* vacancy-ordered double perovskite Cs2SnBr6 (#225): r2SCAN+rVV10 energy of formation -1.46 eV per atom
* WOs3B (#194): r²SCAN bulk modulus 368 GPa
* rock-salt LaTe: r2SCAN+rVV10 density 6.54 g/cm³, energy above competing phases -110 meV/atom, states at Fermi level 0.70 per eV per atom [experiment: density = 6.68 g/cm³ (cubic, theoretical density)]
* Ca3MnFe2O8 (Pmn21): r²SCAN shear modulus 70 GPa, Young's modulus 183 GPa
* BeAlThN3 (Cmcm): PBE net moment 0.00 μB per atom
* Na3Y2GaO6 (#12): r²SCAN calculated band gap 4.14 eV
* CdXe2Br2 (#164): r2SCAN+D4 volume 39.7 Å³ per atom
* AlOF (Pmmn): r2SCAN+rVV10 density 3.53 g/cm³, energy above competing phases 73 meV/atom, cohesive energy 6.03 eV/atom
* Li4MgIrO6 (C2): r²SCAN volume 8.9 Å³ per atom
* K3As7 (#173): r2SCAN+rVV10 energy of formation -0.41 eV per atom
* CdSO4 (Cmcm): HSE06 calculated band gap 5.27 eV
* Cs7Ni2F11 (#139): PBEsol calculated least direct gap 1.33 eV